Calculated properties

DFT-r2SCAN run on fergusonite NbLuO4, Mn on the Nb site, Mn doping level: 12.5% finished: cell spin magnetic moment = 2 Bohr magnetons, maximum atom-resolved spin moment = 1.619 Bohr magnetons
HISS run on Hf4BiAsP2 in P-6m2, (11-20) surface, 5.6 Å film finished: theoretical energy band gap = 0.00 eV
HSE12s run on Nb13Rh3 in Amm2 finished: N(E) within ~0.4 eV of EF = 0.663 states/eV per atom
DFT-r2SCAN run on HgRb2GeSe4 (100) surface in I-4, slab thickness = 3.9 Å finished: surface energy per unit area = 0.23 J m-2
DFT-r2SCAN run on Ta4AuSiC2 in P-6m2, Cu substituting for Au, 1 in 4 finished: N(E) within ~0.4 eV of EF = 0.409 states/eV per atom
DFT-r2SCAN run on Sr2GeAsSb (100) surface in P-1, slab thickness = 13.5 Å finished: avg. NN distance rNN = 2.722 Å, slab thickness between the outermost nuclei = 11.62 Å, shortest interatomic distance d_min = 2.341 Å
DFT-PBEsol run on Co4IrFe in Pmmm (remark: not the ground state) finished: bulk elastic modulus = 225 GPa
DFT-PBEsol run on MgCdZnTe3 in Cm, (010) surface, 6.7 Å film finished: conduction band minimum below the vacuum level = 3.61 eV
DFT-HSE06 run on W2VB2 in P4/mbm, Ga on the B site, 1/12 substitution finished: N(E) within ~0.4 eV of EF = 0.328 states/eV per atom
DFT (LDA) run on Cd5S3Se2 in Immm, (100) surface, 3.9 Å film finished: VBM depth below vacuum = 5.76 eV
DFT-PBEsol run on AgAu2Nb in P4/mmm finished: atomic volume = 17.0 Å³/atom
DFT (LDA) run on CdZn2S3 (110) surface in Cmc2_1, slab thickness = 5.8 Å (remark: doubtful: it includes the strain energy of another functional's geometry) finished: surface energy per unit area = 0.60 J m-2